Within HISS, a near-interface V_Si at SiO2/4H-SiC(11-20) (2.3 Å into the 4H-SiC from interface 1, at a site bonded to 4 C) (remark: one site in one model; the same calculation in HSE06 missed its lab check) is found to have a Fermi level above the 4H-SiC VBM at which charge states -2 and -3 have equal formation energy of 3.61 eV.